YFCl$_{2}$ (#194)
functional: r2SCAN+D3(BJ)
calculated band gap E$_{g}$: 5.0 eV

BaBO$_{3}$ (#1), under an applied pressure of 1.5 GPa
functional: evGW0@r2SCAN
calculated band gap E$_{g}$: 5.9 eV